Calculated properties

When monoclinic Cd₂TiSn₂O₈ (space group C2/m) is calculated with r²SCAN, the ΔH_f is -1.97 eV atom⁻¹.
We ran r²SCAN on orthorhombic TaRuSi (space group Pnma) and found that its average vacancy-set energy is 2.37 eV.
When tetragonal Re₅Ge₃ (space group I4/mcm) is calculated with r²SCAN, the ΔH_f is 0.38 eV atom⁻¹.
When tetragonal CsSc₃RuRhSn (space group I4/mmm) is calculated with r²SCAN, the net magnetization is 0.00 μB per atom.